Computed values

r2SCAN+SOC run on Ag5CaLa4 [P4/mmm], neutral antisite calcium on the lanthanum sublattice (Ca_La) (site 1 of 2), 40 atoms/cell finished: mean density of states in a window of roughly ±0.4 eV centred on EF = 0.851 states/eV per atom
r2SCAN+SOC run on Mg4La2PdAu [Amm2], neutral N interstitial, 32-atom cell finished: mean density of states in a window of roughly ±0.4 eV centred on EF = 0.549 states/eV per atom
SCAN+rVV10 run on Ag3GeSi2Y3 [P31m], antimony incorporated on the silicon sublattice (Sb_Si), site fraction 1/6 finished: mean density of states in a window of roughly ±0.4 eV centred on EF = 0.198 states/eV per atom
PBEsol run on CoSe2Zr6 [P31m], neutral hydrogen at an interstitial site (H_i), 27 atoms/cell finished: mean density of states in a window of roughly ±0.4 eV centred on EF = 0.706 states/eV per atom
mTASK run on Ga2S4Sb [I4/m], germanium incorporated on the antimony sublattice (Ge_Sb), site fraction 1/4 (remark: doubtful: the average over energy may be far from the value at the Fermi level itself, and can even change the other way) finished: mean density of states in a window of roughly ±0.4 eV centred on EF = 0.288 states/eV per atom
r2SCAN run on InGaNAs [Pmm2], neutral Ga interstitial, 32-atom cell finished: mean density of states in a window of roughly ±0.4 eV centred on EF = 0.144 states/eV per atom
BEEF-vdW run on CaGa2Mg5 [C2/m] finished: mean density of states in a window of roughly ±0.4 eV centred on EF = 0.386 states/eV per atom
PBEsol run on Co3GaHf3 [Cmcm], neutral antisite hafnium on the gallium sublattice (Hf_Ga), 42 atoms/cell finished: mean density of states in a window of roughly ±0.4 eV centred on EF = 0.831 states/eV per atom
OFR2 run on V3S4 (trivanadium tetrasulfide) [P63/m], phosphorus incorporated on the sulfur sublattice (P_S) (4-fold site), site fraction 1/16 finished: mean density of states in a window of roughly ±0.4 eV centred on EF = 0.577 states/eV per atom
HSE12s run on Ag12Ga3Sn [P4/mmm], lithium incorporated on the gallium sublattice (Li_Ga) (site 2 of 2), site fraction 1/6 (remark: doubtful: the k-mesh, or the interpolation on it, may be too coarse) finished: mean density of states in a window of roughly ±0.4 eV centred on EF = 0.294 states/eV per atom
PBEsol run on IrAl3 [P63/mmc], Ga substituting for Al (11-fold site), 4.17% Ga finished: mean density of states in a window of roughly ±0.4 eV centred on EF = 0.225 states/eV per atom
r2SCAN run on perovskite LaNiO3 [R-3c] (remark: doubtful) finished: mean density of states in a window of roughly ±0.4 eV centred on EF = 0.117 states/eV per atom, highest spin moment of any atom = 1.008 μB
r2SCAN+rVV10 run on D019 Co3Pt [P63/mmc], neutral Co vacancy, 24-atom cell finished: mean density of states in a window of roughly ±0.4 eV centred on EF = 0.704 states/eV per atom, near-EF spin polarization = -63.32 %, total spin magnetic moment of the cell = 35.11 μB, highest spin moment of any atom = 2.100 μB
HSE06 run on Sc4BiAsSe2 [P2/m] finished: mean density of states in a window of roughly ±0.4 eV centred on EF = 0.352 states/eV per atom
HSE03 run on MnCoSb [Fm-3m] finished: mean density of states in a window of roughly ±0.4 eV centred on EF = 0.357 states/eV per atom, near-EF spin polarization = 9.69 %, highest spin moment of any atom = 3.999 μB
r2SCAN+D3(BJ)-ATM run on MoRh7 [Fm-3m], neutral carbon at an interstitial site (C_i), 32 atoms/cell finished: mean density of states in a window of roughly ±0.4 eV centred on EF = 1.087 states/eV per atom